We ran rev-vdW-DF2 on In(NMe2)3 adsorbed on bare Cu(111) (coverage 0.67 per nm², intact) and found that its shortest In-Cu bond length between adsorbate and surface is 2.47 Å.